We ran r2SCAN molecular dynamics on one impact of a neutral 50 eV Kr atom on bare monoclinic HfO2(-111) (incident along the normal, on a line that passes 0.80 Å from O 1.2 Å below the top and 1.59 Å from Hf 1.2 Å below the top, slab at 0 K, depths below the host's highest atom, negative above it) (remark: one trajectory, not a mean) and found that its gain in potential energy (at 35.7 fs) is 19.48 eV, its gain in potential energy (at 42.8 fs) is 17.20 eV, its gain in potential energy (at 141.3 fs) is 30.52 eV, its gain in potential energy (at 263.6 fs) is 24.25 eV, its gain in potential energy (at 372.1 fs) is 19.26 eV and its gain in potential energy (at 492.1 fs) is 16.22 eV.
We ran r2SCAN molecular dynamics on the recoil ejection of O from the surface of initially bare Al(100), then modified (added O: 6.3 per nm²) (kick along the outward normal to the O atom, which has 3 O-Al bonds to the surface and is outermost, 1.27 nm² cell at 0 K, one trajectory after a recoil of 11.14 eV) and found that its gain in potential energy (at 4.72 fs) is 1.15 eV, its gain in potential energy (at 9.95 fs) is 3.72 eV, its gain in potential energy (at 15.13 fs) is 5.77 eV, its gain in potential energy (at 22.81 fs) is 7.22 eV, its gain in potential energy (at 32.21 fs) is 8.11 eV and its gain in potential energy (at 41.24 fs) is 8.59 eV.